DFT results

The reaction OH* + toluidine → C7H8N* + H2O (toluidine = p-toluidine) on amorphous SiO2 with a methylated surface, used as a model of SiOCH, having 2.8 Si-CH3 and 1.4 OH per square nanometer (1.45 nm² supercell, gas pressure 10 Pa) was studied in transition-state theory on HSE06-D3(BJ)//r2SCAN+rVV10 (remark: r2SCAN+rVV10 missed its lab check on sticking probabilities; one patch of a glass that a learned potential made; the slab may have a lower form), where its lg(r_net / s⁻¹) per site, competing pathways excluded, T = 150 °C equals -12.1, its lg(r_net / s⁻¹) per site, competing pathways excluded, T = 250 °C equals -10.2, its lg(r_net / s⁻¹) per site, competing pathways excluded, T = 350 °C equals -8.9 and its lg(r_net / s⁻¹) per site, competing pathways excluded, T = 450 °C equals -8.0.